First-principles data

1. amorphous InGaZnO4 of low density (5.24 g/cm³), O atom (bonded to 1 In and 2 Ga at 1.86 to 2.24 Å), defect-free, quenched sample 2: DFT (r2SCAN) (remark: such values missed their lab check; a learned potential made the glass) ¹⁷O NMR quadrupolar coupling parameter C_Q 4.02 MHz, η (EFG) 0.55